Computed values

compound	space group	system	method	remark	static k value
RbLi2InBrCl5	P1, No. 1	-	DFT (r2SCAN)	-	7
FrRbTiCl6	F-43m, No. 216	-	r2SCAN+D3(BJ)-ATM	-	7
InBiTa2O8	P-1, No. 2	-	DFT (r2SCAN)	-	39
CaMgPO4F	C2/c, No. 15	+2.25% shear strain between [100] and [010]	DFT (r2SCAN)	-	12
AgZn2AlTe4	I-42m, No. 121	-	DFT (r2SCAN)	-	10
Li2CdSiS3Te	Cm, No. 8	-	DFT (r2SCAN)	-	8
CsLaS2	R3m, No. 160	-	DFT (r2SCAN)	-	12
CdIn2SnO6	R3, No. 146	+1.5% uniaxial strain along [1-100]	DFT (PBEsol)	doubtful	13
Si2Se3O	C2, No. 5	-	DFT (PBEsol)	-	8
LaLuCu2O2Se2	P4mm, No. 99	-	DFT (r2SCAN)	-	21
ordered Cd0.25Zn0.75S0.5Se0.5	Amm2, No. 38	-	DFT (PBEsol)	doubtful	10
Ag2TlBiCl6	R3, No. 146	+1% biaxial strain in the (0001) plane	DFT (r2SCAN)	-	14